First-principles data

We ran SCAN on Pt4Bi3Sb5 [R3] (remark: doubtful: it includes the strain energy of another functional's geometry) and found that its mixing enthalpy with respect to Pa-3 PtBi2 and Pa-3 PtSb2 is 9.940 meV/atom.
We ran r2SCAN on C14 Laves phase Mg2Cu3Si and found that its average volume per atom is 14 Å3/atom.
When a tin atom occupying an aluminum lattice site in 2H-aluminum nitride (on 1 of 18 sublattice sites) is calculated with LDA, the net spin magnetic moment per cell is 0.926 Bohr magnetons and the max. atomic spin moment m_s is 0.144 Bohr magnetons.
When the (010) surface of InGaS3 [Cm] (3.8 Å film) is calculated with HSE06@PBE, the conduction band minimum below the vacuum level is 4.3 eV.
When neutral antisite indium on the antimony sublattice in ordered In0.5Al0.5P0.5Sb0.5 [Pmm2] (supercell of 32 atoms) is calculated with PBEsol, the calculated electronic gap between occupied and empty levels is 0.000 eV.
When La2ScAlO6 [R-3] is calculated with PW91 (remark: doubtful), the electron effective mass is 2.83 m_e.
We ran HSEsol on the neutral copper interstitial in ordered Sn0.125Si0.875 [Cmm2] (supercell of 24 atoms) and found that its calculated widest DOS gap near the Fermi level E_F is 0.295 eV and its calculated electronic gap between occupied and empty levels is 0.000 eV.
When the (111) surface plane of cubic diamond (carbon) (10.3-Å-thick slab passivated with hydrogen) is calculated with AM05, the ionization energy is 3.5 eV.
We ran PBE+D2 on Ti2Cl3I3 [Pm] (remark: doubtful) and found that its spin polarisation near the Fermi level is 16.59 %.
When a nanosheet of CIPSe [P-31c] (1L) is calculated with PBE+D3(BJ), the heat of formation is -0.1 eV atom⁻¹.
When the (11-20) surface of Cd3Se2Te [P3m1] (8.8 Å film) is calculated with PET-OMat-S (machine-learned potential), the surface formation energy is 0.2 J m⁻².
When a nanosheet of boron trioxide [R-3c] (3 ML) is calculated with r²SCAN+rVV10, the ⟨d_NN⟩ is 1.367 Å, the height difference Δz between the highest and lowest atoms is 5.951 Å and the average spacing between neighboring layers is 2.965 Å.